DFT results

Formula & Symmetry & Case & Method & Remark & Result \\
\hline
gaseous BCl3(PMe3) & - & name: trichloro(trimethylphosphine)boron & r2SCAN-D4//ωB97X-D3(BJ) & not checked against measurements; the ion is at best metastable; a dipole-bound anion wouldn't show in this basis & adiabatic electron affinity (the anion is in loosely held pieces) -0.38 eV \\
Pt(CH3)2_ads + H_ads → Pt(CH3)_ads + CH4_ads over PtSi(011) with Si termination (cell axes b < a < c) & - & - & harmonic transition-state theory on optB88-vdW//rev-vdW-DF2 & the same calculation in rev-vdW-DF2 missed its lab check on barriers; a much lower path may exist & log10 of the backward rate constant in s⁻¹ (300 °C, per site at unit coverages) 0.9 \\
β-ZrF4(100) & - & reaction Zr(OiPr)3* + F* → Zr vacancy + ZrF(OiPr)3(g) at a top Zr atom (originally bonded to 6 F), 1.54 nm² cell & RPBE//r2SCAN+rVV10 & not checked against measurements; a state may be metastable & desorption energy of the etch product -0.48 eV \\
clean (0001) facet of Co & - & reaction Ru(EtCp)2 → C14H17Ru* + H* (by C-H scission; Ru(EtCp)2 = bis(ethylcyclopentadienyl)ruthenium) at a full inhibitor layer of aniline (bound by aniline → C6H6N* + ½ H2; 2.0 per nm²), A = 1.47 nm² per cell & r2SCAN+rVV10 & not checked against measurements; the inhibitors move aside, over an unknown barrier & transition-state energy (relative to the separated reactants) 0.44 eV; activation barrier (from the adsorbed state) 1.31 eV; shift of the transition-state energy by the inhibitor (inhibited less uninhibited surface, each at its best site) 1.05 eV; reaction energy (from the separated reactants to the adsorbed products) -0.89 eV \\
4H-SiC & P63mc & Ta on Si's site, 4H polytype, quasi-cubic (k) Si site, charge +1, no free-carrier scattering, 1e20 defects/cm³ & PBEsol (partly with r2SCAN force constants) + T-matrix and Boltzmann transport & the same calculation in r2SCAN missed its lab check on dopants that give free carriers; the defect's scattering is probably a little low; from a small supercell, whose images affect the defect strongly & mean phonon-defect scattering rate from the force-constant change alone (2 THz) 0.28 ns⁻¹; mean phonon-defect scattering rate from the force-constant change alone (3 THz) 1.5 ns⁻¹; mean phonon-defect scattering rate from the force-constant change alone (4 THz) 5.4 ns⁻¹; mean phonon-defect scattering rate from the force-constant change alone (6 THz) 46 ns⁻¹; mean phonon-defect scattering rate from the force-constant change alone (8 THz) 82 ns⁻¹; mean phonon-defect scattering rate from the force-constant change alone (12 THz) 31 ns⁻¹ \\
clean h-La2O3(0001) surface & - & surface O atom (bonded to 6 La; 1.9 Å below the adsorbate-free surface's top heavy atom) beside the adsorbed product of the step Hf(NMe2)4 → Hf(NMe2)3* + NMe2*, surface coverage 0.83 nm⁻² & r2SCAN on r2SCAN+rVV10 geometries & the product may have lower forms; a little less sure, as it converged slowly & Bader charge of O (with the core hole, counting its charge) -0.87 e \\
chlorine–scandium neutral-atom pair in isolation & - & spin-polarized (unrestricted), lowest state found & scalar-relativistic ωB97M-V & unlike r2SCAN's & net number of unpaired spins (1 Å apart) 2; net number of unpaired spins (1.2 Å apart) 0.00; net number of unpaired spins (2 Å apart) 0.00 \\
the aqueous equilibrium [Al(H3SiO4)(H2O)5]²⁺ ⇌ [Al(H3SiO4)(OH)(H2O)4]⁺ + H⁺ & - & ligand, in any protonation state: silicate & LC-ωPBE-D3(BJ)/SMD//B3LYP-D4 with no outer waters and a literature proton hydration energy & the same calculation in ωB97M-V/SMD missed its lab check; the method's mean absolute error on like measurements is 4.1 log units & pKa at 25 °C 2.1 \\
RhMoP & Pnma, No. 62 & relaxed using the r2SCAN functional, b the shortest axis and c the longest & HSE06 & - & ballistic conductance per area (across the (111) plane) 0.201 ×10¹⁵ S/m² \\
OH-terminated m-HfO2(-111) (terminal OH: 2.3 nm⁻², bridging OH: 2.3 nm⁻²) & - & Zr atom (in C6H18N3Zr; bonded to 3 N, and to 2 O of the surface) of the adsorbed product of the step O-H* + Zr(NMe2)4 → O-Zr(NMe2)3* + HNMe2, surface coverage 0.76 nm⁻² & r2SCAN on r2SCAN+rVV10 geometries & the product may have lower forms & Bader charge of Zr (ground state) 2.43 e; Bader charge of Zr (with the core hole, counting its charge) 2.37 e; adsorbate's gain of Bader electrons with the core hole (which overstates the charge transfer) 0.39 \\
bare, distorted (100) surface of cubic TaN & - & F atom (in C4F6; bonded to C; F-C 1.34 Å; one of 2 alike) of reacted octafluorocyclobutane (split into C4F6 (on Ta) and 2 × F (on Ta)), surface coverage 0.65 nm⁻² & r2SCAN on r2SCAN+rVV10 geometries & the thin slab distorts; the surface is metastable, as it has a lower form; other products may be lower & Bader charge of F (ground state) -0.66 e; Bader charge of F (with the core hole, counting its charge) -0.01 e; adsorbate's gain of Bader electrons with the core hole (which overstates the charge transfer) 0.74 \\
low-density non-crystalline InGaZnO4 (mass density 5.24 g/cm³) & - & O atom (bonded to 1 In and 3 Zn; to 2 In and 2 Zn without the defect; 3.93 Å from the defect) at an O vacancy (charge +2; the missing O was bonded to 1 In, 1 Ga and 1 Zn; nearest metals In at 2.2 Å, Zn at 2.2 Å, Ga at 2.8 Å, Zn at 3.1 Å and In at 3.5 Å) & LAK on r2SCAN geometries & such values missed their lab check; a learned potential made the glass; includes a lasting rearrangement of the glass & quadrupole coupling C_Q of ¹⁷O -2.93 MHz \\
the aqueous equilibrium [Cu(H2O)4]⁺ + C2F3O2⁻ ⇌ [Cu(C2F3O2)(H2O)3] + H2O & - & ligand, in any protonation state: trifluoroacetate & ωB97M-V/SMD//B3LYP-D4 with 12 explicit outer waters & this method missed its lab check; the method's mean absolute error on like measurements is 1.8 log units & log10 of the binding constant at 25 °C -0.4; standard Gibbs energy of reaction at 25 °C 2.3 kJ/mol \\
fluorosilicate glass (SiOF) with 7% F (modelled as Si36F8O68) & - & reaction Si-O + NH3 → Si-NH2 + H-O of one molecule with one Si-O bond, at one 1.62 Å bond picked as typical, with the attacked Si bonded to 4 O, and the leaving O to 2 Si at an angle of 141° to the bond, before the molecule comes & r2SCAN+rVV10 & the glass is a bond-switching model & Bader charge of the attacked Si 3.27 e; Bader charge of the leaving O -1.62 e \\
wurtzite Al0.67Sc0.33N with 2.08% Mg on the cation sublattice and 2.08% O on the anion sublattice & - & single-domain, fully relaxed Al31Sc16MgN47O supercell, one special quasi-random structure & PBEsol & not checked against measurements & elastic constant C11 292 GPa; elastic constant C12 148 GPa; elastic constant C13 133 GPa; elastic constant C33 175 GPa; elastic constant C44 97 GPa \\
wurtzite AlN with Sc on 37.5% of the cation sites & - & stress-free, one quasi-random Al30Sc18N48 cell & r²SCAN & - & lattice constant a 3.282 Å; lattice constant c 5.024 Å \\